Calculated properties

We ran DFT-r2SCAN on Sm<sub>2</sub>TaC<sub>2</sub>N in P-3m1 and found that its volume is 14.5 Å³ per atom.